First-principles data

compound & symmetry & theory & remark & highest Γ-point phonon frequency [1/cm] \\
\hline
MgSnO3 & No. 155 & PET-OMAD-S (machine-learned potential) & without LO-TO splitting & 629 \\